GeSiTe3 (P-31m), (0001) surface / r2SCAN+rVV10 / E_surf: 0.17 J m-2
Na2S4TiZn (I-4), (1 1 2) surface / r²SCAN / E_surf: 0.42 J m-2